Simulation summary

Formula; Space group; Method; Average Te-site bond length (first coordination sphere) [angstrom]
Bi₂Te₃O₁₀; #15; r2SCAN; 1.863